DFT results

DFT-r2SCAN predicts that Ba2Pd3PtSn4 (P-4m2) has a density of 8.57 g/cm³.
DFT-r2SCAN gives CaRhIrAs2 (No. 119) (remark: elastically unstable) a density of 8.57 g/cm³.
DFT-r2SCAN predicts that NaCu2NbS4 (No. 40) has a density of 3.22 g/cm³.
DFT-r2SCAN predicts that AgSiF5 (C2/c) has a density of 4.23 g/cm³.